Computed values

A (110) slab of tetragonal CaYRh₂ [#123] (film thickness 7.1 Å) was studied in r²SCAN+D3(BJ)-ATM, where its density of states within about 0.2 eV of the Fermi level equals 0.678 states/eV per atom.
Within PBEsol, a (010) slab of orthorhombic Y₃Ni₂Si₂ [#71] (film thickness 8.1 Å) is found to have a density of states within about 0.2 eV of the Fermi level of 0.956 states/eV per atom.
Within BEEF-vdW, the (001) surface of LaPd4Sn2 [P42/mnm] (10.6 Å film) is found to have a density of states within about 0.2 eV of the Fermi level of 0.802 states/eV per atom.
A (110) film of MgRu₂Al₃ (thickness ≈ 9 Å, indices referred to the ordered cell, Ga substituted for the outermost Al) was studied in r²SCAN, where its density of states within about 0.2 eV of the Fermi level equals 0.393 states/eV per atom.
Within r²SCAN+D3(BJ), a (100) slab of tetragonal Pt₄Si [#129] (film thickness 7.9 Å) (remark: doubtful) is found to have a density of states within about 0.2 eV of the Fermi level of 0.656 states/eV per atom.
hexagonal InAu₂Sb [#187] was studied in MS-B86bl, where its density of states within about 0.2 eV of the Fermi level equals 0.332 states/eV per atom and its mean Fermi velocity equals 9.721 10⁵ m/s.
A (001) slab of monoclinic TiMoSi₄ [#12] (film thickness 14.1 Å) was studied in PBEsol, where its density of states within about 0.2 eV of the Fermi level equals 0.550 states/eV per atom.
Within HSE06, a (001) slab of FeSi-type PdGa (film thickness 12.2 Å) is found to have a density of states within about 0.2 eV of the Fermi level of 0.218 states/eV per atom.
A (11-20) slab of hexagonal V₄InC₂As [#187] (film thickness 7.6 Å) was studied in HSE06, where its density of states within about 0.2 eV of the Fermi level equals 0.444 states/eV per atom.
Within rVV10, a (0001) film of tricopper silicide (Cu₃Si) (thickness ~8 Å, Au replacing the outermost Cu atoms) is found to have a density of states within about 0.2 eV of the Fermi level of 0.335 states/eV per atom.
MoCo3 [Pmmn] was studied in r²SCAN+rVV10, where its density of states within about 0.2 eV of the Fermi level equals 0.644 states/eV per atom, its spin polarisation near the Fermi level equals -10.57 % and its largest spin moment on one atom equals 1.328 μB.
A (100) slab of tetragonal Sc₄SiTe₃ [#139] (film thickness 14.2 Å) was studied in r²SCAN, where its density of states within about 0.2 eV of the Fermi level equals 0.574 states/eV per atom.
Within PBEsol, a (001) slab of cubic BaIr₂ [#212] (film thickness 8.4 Å) is found to have a density of states within about 0.2 eV of the Fermi level of 0.705 states/eV per atom.
Within PBEsol, a (001) slab of monoclinic AgZn₄ [#12] (film thickness 11.0 Å) is found to have a density of states within about 0.2 eV of the Fermi level of 0.259 states/eV per atom.
A (001) slab of tetragonal WRh₄Pt₄ [#139] (film thickness 5.8 Å) was studied in PBEsol, where its density of states within about 0.2 eV of the Fermi level equals 1.196 states/eV per atom.
Within r²SCAN, a (110) film of platinum monosilicide (PtSi) (thickness ~8 Å, Ge replacing the outermost Si atoms) is found to have a density of states within about 0.2 eV of the Fermi level of 0.422 states/eV per atom.
A (10-10) slab of MAX-phase Ti₂GaN (film thickness 7.7 Å) was studied in HSE06, where its density of states within about 0.2 eV of the Fermi level equals 0.523 states/eV per atom.
A (11-20) slab of hexagonal Hf₄GeC₂Bi [#187] (film thickness 6.7 Å) was studied in r²SCAN, where its density of states within about 0.2 eV of the Fermi level equals 0.440 states/eV per atom.
A (100) slab of orthorhombic ScHfAg [#62] (film thickness 9.5 Å) was studied in HSE06, where its density of states within about 0.2 eV of the Fermi level equals 0.796 states/eV per atom.
Within PBEsol, tetragonal Hf₂SiAsTe₂ [#115] is found to have a density of states within about 0.2 eV of the Fermi level of 0.227 states/eV per atom.
A (110) slab of monoclinic trivanadium tetrasulfide (V₃S₄) [#12] (film thickness 12.2 Å) was studied in PBEsol (remark: not the ground state), where its density of states within about 0.2 eV of the Fermi level equals 0.655 states/eV per atom, its spin polarisation near the Fermi level equals 13.70 % and its largest spin moment on one atom equals 1.313 μB.
A (110) film of Zr4NbPd3 (about 7 Å thick) was studied in PBEsol, where its density of states within about 0.2 eV of the Fermi level equals 1.335 states/eV per atom.
A (111) slab of cubic Ti₃In [#221] (film thickness 4.7 Å) was studied in r²SCAN, where its density of states within about 0.2 eV of the Fermi level equals 1.920 states/eV per atom.
Within PBEsol, a (100) slab of tetragonal U₂Pt₂In [#136] (film thickness 3.7 Å) is found to have a density of states within about 0.2 eV of the Fermi level of 2.637 states/eV per atom, a spin polarisation near the Fermi level of 54.59 % and a largest spin moment on one atom of 1.973 μB.
Within PBEsol, a (110) film of Zr₂PdAl (thickness ~11 Å, Si replacing the outermost Al atoms) is found to have a density of states within about 0.2 eV of the Fermi level of 0.828 states/eV per atom.
Within TM, orthorhombic Ir₃Ni [#47] is found to have a density of states within about 0.2 eV of the Fermi level of 1.135 states/eV per atom and a mean Fermi velocity of 3.392 10⁵ m/s.
A (11-20) slab of rhombohedral VMoMnFeAl [#160] (film thickness 4.1 Å) was studied in PBEsol, where its density of states within about 0.2 eV of the Fermi level equals 1.180 states/eV per atom.
A (11-20) slab of hexagonal Ti₄AuC₂Sb [#187] (film thickness 4.7 Å) was studied in r²SCAN, where its density of states within about 0.2 eV of the Fermi level equals 0.617 states/eV per atom.
A (101) film of PtGaSi (thickness ≈ 10 Å, indices referred to the ordered cell, Al substituted for the outermost Ga) was studied in r²SCAN (remark: doubtful), where its density of states within about 0.2 eV of the Fermi level equals 0.449 states/eV per atom.
Y3AuZn2 [P4/mmm] was studied in r²SCAN, where its density of states within about 0.2 eV of the Fermi level equals 0.680 states/eV per atom.
The (0001) surface of MnCo3 [R-3m] (3.9 Å film) was studied in r²SCAN, where its density of states within about 0.2 eV of the Fermi level equals 0.793 states/eV per atom, its spin polarisation near the Fermi level equals -51.17 % and its largest spin moment on one atom equals 3.778 μB.
Within PBEsol, the (110) surface of Sc2HfIn [P4/mmm] (9.2 Å film) is found to have a density of states within about 0.2 eV of the Fermi level of 1.104 states/eV per atom.